Simulation summary

compound, symmetry, case, functional, work function [eV]
TlMo₃Se₃, P6₃/m, "(0001) slab, thickness t = 6.7 Å", DFT (PBEsol), 4.27
ordered Ta₀.₅Nb₀.₅C, P6̄m2, "(112̄0) slab, thickness t = 7.4 Å", DFT (PBEsol), 4.15
PtAs₂ (platinum diarsenide), P3̄m1, "(112̄0) slab, thickness t = 7.2 Å", DFT (PBE), 4.70
Au5Ag, -, "(110) film, about 8 Å thick ({210} on the underlying cubic axes)", r2SCAN meta-GGA, 4.80
α-tungsten diphosphide, -, "(100) slab, thickness t = 3.7 Å", DFT (PBEsol), 4.73
Ti3NbN4, I4/mmm, "(100) surface, 6.4 Å film", optB88-vdW, 3.20
NbTiCN, R3m, "(112̄0) slab, thickness t = 9.2 Å", r2SCAN meta-GGA, 3.48
NiSi (nickel monosilicide), -, "(100) surface slab, thickness ~8 Å, Ge replacing the outermost Si atoms", DFT-LDA, 4.96